rev-vdW-DF2 run on the reaction CHC* + O* → C2* + OH* on Rh(100) (remark: not checked against measurements) finished: reaction energy for separately adsorbed reactants and products = 0.81 eV